[optB86b-vdW] Al₈As₃N₅ (I4̄m2) (remark: doubtful: it includes the strain energy of another functional's geometry): energy of mixing from AlAs and AlN in the F-43m structure = 397.9 meV/atom